Simulation summary

formula & symmetry & method & result \\
\hline
C2H6BaN8O4 & No. 15 & r²SCAN+rVV10 & average Bader volume of Ba 25.0 Å³; average Bader volume of C 4.1 Å³; average Bader volume of O 16.7 Å³; average Bader volume of N 12.0 Å³; average Bader volume of H 1.9 Å³ \\
Al5Pt3Si & No. 15 & r²SCAN & average Bader volume of Pt 34.8 Å³; average Bader volume of Al 6.6 Å³; average Bader volume of Si 14.2 Å³ \\
Ni2Mn3NbP6O24 & No. 1 & r²SCAN+U & average Bader volume of Ni 10.5 Å³; average Bader volume of Mn 7.7 Å³; average Bader volume of Nb 8.9 Å³; average Bader volume of P 2.8 Å³; average Bader volume of O 15.0 Å³ \\
SnCo3Ti2 & No. 164 & r²SCAN & average Bader volume of Ti 9.8 Å³; average Bader volume of Co 15.0 Å³; average Bader volume of Sn 17.8 Å³ \\
BeZnTe2 & No. 31 & r²SCAN+rVV10 & average Bader volume of Zn 16.2 Å³; average Bader volume of Be 3.2 Å³; average Bader volume of Te 40.7 Å³ \\
SnCuTm & No. 194 & r²SCAN & average Bader volume of Tm 16.5 Å³; average Bader volume of Cu 17.8 Å³; average Bader volume of Sn 28.4 Å³ \\
Sr2Pt3O8 & R-3m & r²SCAN & average Bader volume of Sr 17.8 Å³; average Bader volume of Pt 13.9 Å³; average Bader volume of O 13.5 Å³ \\
CaCoF5 & Cm & r²SCAN+U & average Bader volume of Ca 12.6 Å³; average Bader volume of Co 7.2 Å³; average Bader volume of F 14.4 Å³ \\
W2ZnCuO8 & No. 1 & r²SCAN+U & average Bader volume of Cu 9.1 Å³; average Bader volume of Zn 8.8 Å³; average Bader volume of W 8.8 Å³; average Bader volume of O 12.1 Å³ \\
Bi2SnS4 & Pnma & r²SCAN+rVV10 & average Bader volume of Bi 22.3 Å³; average Bader volume of Sn 22.7 Å³; average Bader volume of S 26.5 Å³ \\
C19H20INO3 & No. 1 & r²SCAN+rVV10 & average Bader volume of C 10.0 Å³; average Bader volume of H 5.7 Å³; average Bader volume of O 16.8 Å³; average Bader volume of N 10.8 Å³; average Bader volume of I 56.4 Å³ \\
Co2NiO6 & No. 64 & r²SCAN+U+rVV10 & average Bader volume of Ni 6.7 Å³; average Bader volume of Co 6.7 Å³; average Bader volume of O 11.6 Å³ \\
Ca3BCNBr2 & No. 62 & r²SCAN & average Bader volume of Ca 13.5 Å³; average Bader volume of B 5.2 Å³; average Bader volume of C 25.0 Å³; average Bader volume of N 22.1 Å³; average Bader volume of Br 33.8 Å³ \\
SnInSbSe & No. 160 & r²SCAN+rVV10 & average Bader volume of In 25.4 Å³; average Bader volume of Sn 28.4 Å³; average Bader volume of Sb 38.8 Å³; average Bader volume of Se 33.6 Å³ \\
MnCs2Te2 & No. 72 & r²SCAN+rVV10 & average Bader volume of Cs 42.2 Å³; average Bader volume of Mn 16.0 Å³; average Bader volume of Te 55.1 Å³ \\
Ga2VTi & No. 123 & r²SCAN & average Bader volume of Ti 11.1 Å³; average Bader volume of V 12.9 Å³; average Bader volume of Ga 17.7 Å³ \\
PuMnBa2S5 & No. 36 & r²SCAN+rVV10 & average Bader volume of Ba 26.0 Å³; average Bader volume of Mn 13.3 Å³; average Bader volume of Pu 19.0 Å³; average Bader volume of S 30.0 Å³ \\
IrRuFe14 & No. 65 & r²SCAN & average Bader volume of Fe 11.5 Å³; average Bader volume of Ru 15.8 Å³; average Bader volume of Ir 18.2 Å³ \\
ZnMg2La & No. 63 & r²SCAN & average Bader volume of La 28.6 Å³; average Bader volume of Mg 14.3 Å³; average Bader volume of Zn 41.8 Å³ \\
TaNb3C2As2 & P3m1 & r²SCAN & average Bader volume of Ta 12.4 Å³; average Bader volume of Nb 12.5 Å³; average Bader volume of C 11.9 Å³; average Bader volume of As 20.4 Å³ \\
NbVFe2Sb2 & Pm & r²SCAN & average Bader volume of Nb 15.0 Å³; average Bader volume of V 11.8 Å³; average Bader volume of Fe 14.2 Å³; average Bader volume of Sb 22.9 Å³ \\
Cu4MgGe & No. 216 & r²SCAN & average Bader volume of Mg 5.7 Å³; average Bader volume of Cu 13.8 Å³; average Bader volume of Ge 20.0 Å³ \\
Pt2Sr6N & No. 14 & r²SCAN & average Bader volume of Sr 25.5 Å³; average Bader volume of Pt 54.6 Å³; average Bader volume of N 21.0 Å³ \\
PuCsF4 & No. 62 & r²SCAN+U & average Bader volume of Cs 31.8 Å³; average Bader volume of Pu 17.6 Å³; average Bader volume of F 14.1 Å³ \\